Calculated properties

| Compound | System | Method | Remark | Quadrupole coupling C_Q of ¹⁷O [MHz] |
|---|---|---|---|---|
| amorphous phase of In-Ga-Zn-O with 10:1:1 cation stoichiometry | O atom (bonded to 2 In and 1 Ga at 1.87 to 2.21 Å), pristine, quenched model 4 | LAK on r2SCAN geometries | such values missed their lab check; a learned potential made the glass | 5.67 |